Crystal, Symmetry, Case, Functional, Remark, Substitutional energy [eV]
AlGaP2, P-4m2, "Se substituting for P, 1 in 16", GGA-PBEsol, -, 0.59
zincblende CdTe, -, "bismuth substitutional on cadmium, sublattice concentration 1/16", PET-MAD-S 1.6 (machine-learned potential), -, 1.67
HfTa2C3, C2/m, "phosphorus substitutional on carbon (site 1 of 2), sublattice concentration 1/15", GGA-PBE, -, 1.70
HfZr2S6, P-3m1, "Bi substituting for Hf, 1 in 4", DFT-LDA, doubtful: it includes the strain energy of another functional's geometry, 5.01
WMoTe2SSe, P1, "Sn substituting for Mo (site 2 of 2), 1 in 4", rev-vdW-DF2, -, 3.49
Sr2HfSnO6, I4/m, "aluminum substitutional on tin, sublattice concentration 1/4", r²SCAN, doubtful: it includes the strain energy of another functional's geometry, -1.19
LaYS3, P3m1, "calcium substitutional on yttrium, sublattice concentration 1/6", GGA-PBE, -, 1.99
Ti3NbAl2C2, P3m1, "fluorine substitutional on carbon (next to 3 Nb and 3 Ti), sublattice concentration 1/8", GGA-PBE, -, 0.00
AlN, F-43m, "P substituting for N, 1 in 27", r²SCAN, -, 4.64
PbTiO3, Pm, "bismuth substitutional on lead, sublattice concentration 1/6", MACE-MPA-0 (machine-learned potential), -, 0.65
PbAs2O6, P-31m, "titanium substitutional on arsenic, sublattice concentration 1/6", SevenNet-l3i5 (machine-learned potential), -, -4.53
Ta2O5, Pbam, "niobium substitutional on tantalum, sublattice concentration 1/8", BLYP, doubtful: it includes the strain energy of another functional's geometry, 0.79